Simulation summary

[HSE06] tetragonal Ga₃B₄P₇ (I4̄m2), tin-on-boron substitution (Sn_B) (site 1 of 2), 25% Sn doping: calculated maximum gap around the Fermi energy = 0.584 eV, calculated gap between the highest occupied and lowest unoccupied levels = 0.000 eV
[LDA] trigonal InGa₃Te₂Se₂ (P3m1): calculated maximum gap around the Fermi energy = 0.217 eV, calculated gap between the highest occupied and lowest unoccupied levels = 0.217 eV